First-principles data

According to r2SCAN, the (10-10) facet of Mg3Sc3CuGe2 in P-62m (12.1 Å thin film) has a surface energy σ of 1.32 J m-2.

According to EAM (force field), the (101) facet of Ag2Cu in P4/nmm (8.2 Å thin film) has a surface energy σ of 1.19 J m-2.

According to HSE06, the (100) facet of La2NiAl4Ge2 in I4/mmm (6.3 Å thin film) (remark: doubtful: it includes the strain energy of another functional's geometry) has a surface energy σ of 1.11 J m-2.

According to PBEsol, the (11-20) facet of InGa4As2Sb3 in R3m (8.5 Å thin film) has a surface energy σ of 0.53 J m-2.

According to PBEsol, the (11-20) facet of Nb4C2SiGe in P-6m2 (6.4 Å thin film) has a surface energy σ of 2.65 J m-2.

According to PBEsol, the (010) facet of In2AlP3 in Cmc21 (10.5 Å thin film) has a surface energy σ of 0.63 J m-2.

According to PBEsol, the (10-10) facet of Ti2InN in P63/mmc (7.9 Å thin film) has a surface energy σ of 2.40 J m-2.

At the r2SCAN level, the (11-20) facet of Mg3Y4Bi in R-3m (10.6 Å thin film) shows a surface energy σ of 0.89 J m-2.

According to PET-OMat-S (machine-learned potential), the (100) facet of AgZnVO4 in I-4 (5.1 Å thin film) has a surface energy σ of 0.40 J m-2.

According to r²SCAN+SOC, the (110) facet of TiAgAl2 in P4mm (8.4 Å thin film) (remark: doubtful: it includes the strain energy of another functional's geometry) has a surface energy σ of 1.32 J m-2.

According to r2SCAN, the (10-10) facet of CdSn3Se4 in R-3m (4.8 Å thin film) (remark: doubtful: it includes the strain energy of another functional's geometry) has a surface energy σ of 0.22 J m-2.

At the r2SCAN level, the (001) facet of MgB4 in Pnma (7.4 Å thin film) shows a surface energy σ of 2.35 J m-2.

According to LDA, the (110) facet of ordered Sr0.8Ca0.2Te in I4/mmm (9.8 Å thin film) (remark: doubtful: it includes the strain energy of another functional's geometry) has a surface energy σ of 0.43 J m-2.

According to SevenNet-0 (machine-learned potential), the (10-11) facet of AlB2-type ZrB2 (12.9 Å thin film) has a surface energy σ of 2.24 J m-2.

At the HSE06 level, the (010) facet of Y5HfN6 in C2/m (5.1 Å thin film) (remark: doubtful: it includes the strain energy of another functional's geometry) shows a surface energy σ of 2.47 J m-2.

At the PBEsol level, the (001) facet of Pt3S2Se2Te2 in C2/m (17.4 Å thin film) shows a surface energy σ of 0.78 J m-2.